Task: estimate the r²SCAN result for Fe₃AuO (iron gold oxide) in Cmcm.
Answer: field gradient Vzz (O) 2.98 ×10²¹ V/m², field gradient's asymmetry (O) 0.45, quadrupole coupling size (O) 1.84 MHz and highest NQR line (O) 0.533 MHz

Task: estimate the r²SCAN result for ScMn₆GaSn₅ intermetallic in P6̄m2.
Answer: electrons per atom (filled shells, Ga 4p) 2.7, band centre from the Fermi level (filled shells, Ga 4p) -3.06 eV, electrons per atom (filled shells, Sn 5s) 1.5, band centre from the Fermi level (filled shells, Sn 5s) -7.67 eV, electrons per atom (filled shells, Sn 5p) 3.0 and band centre from the Fermi level (filled shells, Sn 5p) -3.31 eV